With PBEsol, we obtain for the (11-20) surface of NaBeP (space group P63/mmc) (3.7 Å film) a CBM depth below vacuum of 2.25 eV.
Calculations on a Li substitutional on Zn in a sheet of ZnMoO<sub>4</sub> (1 in every 6 substituted) with HISS (remark: doubtful) yield a CBM depth below vacuum of 8.71 eV.